First-principles data

sodium magnesium hydride NaMgH3 (space group Pnma), sodium-site calcium (Ca_Na) by the study of a defect in HSE06 (on r²SCAN's structures) -> HSE06 donor level below the CBM 0.47 eV, acceptor transition level of the defect above the valence band maximum (HSE06) 4.07 eV, HSE06 energy separation between the deepest defect level and the nearest band edge 0.47 eV
LiMgH3 (space group R3c), Zn on Li's site by the study of a defect in HSE06 (on r²SCAN's structures) -> HSE06 donor level below the CBM 1.10 eV, acceptor transition level of the defect above the valence band maximum (HSE06) 4.04 eV, HSE06 energy separation between the deepest defect level and the nearest band edge 1.10 eV